Simulation summary

Calculations on the niobium vanadium oxide NbVO5 in Cm with DFT (PBE) yield a mean atomic volume of 13.7 Å^3/atom.

Calculations on a sheet of VTe2 with DFT (PBE) yield an EA of 4.76 eV.

With SevenNet-l3i5 (machine-learned potential), we obtain for Ir3NiGeSi3 in Pm a lowest optical phonon frequency at Γ (imaginary shown as negative) of 71.09 cm-1.

Calculations on SnWO5 in Pm with DFT (PBE) yield a mean atomic volume of 14.0 Å^3/atom.

Calculations on Pt3NiGe2Si2 in Pm (+1.5% shear strain between [010] and [100]) with DFT (PBEsol) yield a mean NN distance of 2.409 angstrom, a shortest Ge nearest-neighbour distance of 2.421 angstrom and a distance from germanium to the furthest atom in its first coordination sphere of 2.830 angstrom.

Calculations on the iridium silver aluminum arsenide Ir2Ag2AlAs in P4mm with SCAN yield a computed electronic band gap of 0.00 eV.

With DFT (PBEsol), we obtain for MnVAs2Br2 in Pm a largest on-site spin moment of 2.951 Bohr magnetons.

With rev-vdW-DF2, we obtain for the magnesium lead fluoride MgPbF4 in Pmn21 a density of 6.503 g cm⁻³, a mean NN distance of 2.124 angstrom, an a-axis length of 3.786 angstrom, a cell parameter along the b axis of 6.082 angstrom, a cell parameter along the c axis of 6.821 angstrom and an average of the 4 shortest interatomic distances from the Pb site of 2.472 angstrom.

Calculations on ZrSe2 (zirconium diselenide) in Fm-3m with WC yield a mean atomic volume of 23.0 Å^3/atom.

Calculations on the hafnium platinum sulfide HfPtS4 in P2/m with MACE-MPA-0+D3(BJ) (machine-learned potential) (remark: without LO-TO splitting) yield a top zone-centre optical mode of 340 cm-1.

Calculations on ordered Ge0.5Si0.5O2 in Cmmm (on the lattice of SnSiO4) with r2SCAN meta-GGA yield a computed lowest direct band-gap energy E_dir of 1.955 eV.

Calculations on CuBiNb2O6 in Pmm2 with DFT (PBE) (remark: doubtful: the gap is so narrow that the bands may be inverted) yield an electron effective mass of 0.42 m₀.